First-principles data

According to RPBE on rescaled PBEsol geometries, the solute W on the (111) surface of Rh [Fm-3m] (unreconstructed, with the B step (close-packed, with a triangular microfacet), on the vicinal (332) surface with terraces 12.3 Å wide, one W per 8.0 Å of step, with W attached to the step as an adatom) has a W magnetic moment of 0.0 μB.